DFT results

r²SCAN run on BeInF5 [C2/c] finished: electron density-of-states effective mass = 0.67 m_e, effective conduction band density of states (300 K) = 1.4e+19 cm⁻³, splitting between the lowest and second-lowest conduction bands = 2.60 eV, m_h* = 4.6 m_e, density of states effective mass of holes = 4.9 m_e, effective density of states in the valence band at room temperature = 2.7e+20 cm⁻³
r²SCAN run on TmNi4Au [F-43m] (remark: 4f moments left out) finished: log-log slope of magnetic moment versus volume = 2.48, bulk modulus of elasticity = 166 GPa
r²SCAN run on BiPd7As2 [I4/mmm] finished: ΔH_f = -0.33 eV per atom
r²SCAN+rVV10 run on HgMgSe2 [Cm] finished: electron occupation of the 5d subshell per mercury atom = 10, mercury 5d band centre (filled states only, valence band top at zero) = -6.20 eV, electron occupation of the 4p subshell per selenium atom = 5.2, selenium 4p band centre (filled states only, valence band top at zero) = -2.02 eV